First-principles data

According to r2SCAN+rVV10, a shorted capacitor of polar (Pca21) ZrO2 (001) between W(110) electrodes (8 cation planes thick, bcc W strained to fit the film, abrupt single-domain model, polarization counted from cubic fluorite) (remark: not checked against measurements) has an electric field in the film perpendicular to the interfaces (positive in the polarisation direction) of 1.9 MV/cm.
At the LDA on r2SCAN+rVV10 geometries level, a shorted capacitor of wurtzite Al0.67Sc0.33N (0001) between Ti-ended TiN(111) electrodes (8 cation planes thick, ordered alloy with zigzag chains of the rarer cation, rock-salt TiN strained to fit the film, abrupt single-domain model, with W in place of the metal of the electrode's first plane at its top interface, polarized toward the top interface) (remark: not checked against measurements; the electrode is strained by up to 5.6%; an electrode reconstructed) shows an electric field in the film perpendicular to the interfaces (positive in the polarisation direction) of 3.7 MV/cm.